Task: estimate the a learned potential, at 300 K with vibrations, on a structure that the potential relaxed and DFT didn't result for BiLu₂O₂ [I4/mmm].
Answer: volume at 300 K with vibrations by a learned potential 18.86 Å³ per atom